Formula	Symmetry	Theory	Remark	Formation energy [eV per atom]
ordered TiSi0.5Ge1.5	Amm2, #38	HSE06 hybrid DFT	-	-0.2
Cs3F2I	P-3m1, #164	SevenNet-0 (machine-learned potential)	-	-2.3
MoRu	Pmma, #51	HSE06 hybrid DFT	-	0.1
SrVAsO6	P312, #149	HSE06 hybrid DFT	-	-2.2
HfTaAg	P4/nmm	GAM	-	0.1
HfMo3N4	Pm-3m, #221	PET-OMat-S (machine-learned potential)	-	-0.6
ordered AlP0.2As0.2Sb0.6	R3m, #160	vdW-DF-cx	doubtful: it includes the strain energy of another functional's geometry	-0.2
Sc2GeSb2Te7	P-3m1, #164	r2SCAN meta-GGA	doubtful: it includes the strain energy of another functional's geometry	-0.6
Fr2LuInI6	Fm-3m, #225	r2SCAN+D3(BJ)-ATM	-	-1.6
ordered Cd0.25Hg0.5Zn0.25Te	R3m, #160	vdW-DF3-opt1	doubtful: it includes the strain energy of another functional's geometry	-0.2
BaRhZn2	R-3m, #166	DFT (PBEsol)	-	-0.3
FeZn5	R32, #155	SevenNet-l3i5 (machine-learned potential)	not the ground state	0.0
Zr4CO	P2/m, #10	DFT (PBEsol)	-	-1.3
Ba2Rh	P-3m1, #164	DFT (PBEsol)	-	-0.1
CoIrNi4Cu2	I4/mmm, #139	PET-OMat-S (machine-learned potential)	-	0.0
Ca2In4SO7	R3m, #160	r2SCAN+D3(BJ)-ATM	doubtful: it includes the strain energy of another functional's geometry	-2.1